First-principles data

When In2GaAs3 (No. 44) is calculated with DFT (PBEsol), the average volume per atom is 26.3 Å³/atom.
When SrSc2TiO6 (No. 146) is calculated with MACE-MPA-0 (machine-learned potential), the bulk modulus B is 137 GPa.
When SnCO4 (No. 9) is calculated with DFT (PBE), the electron effective mass m* is 0.59 m_0.
When Na2TaBiO6 (No. 123) (+2% uniaxial strain along [100]) is calculated with DFT (PBE) (remark: doubtful), the density of states N(E) averaged over approximately E_F ± 0.2 eV is 0.165 states/eV per atom.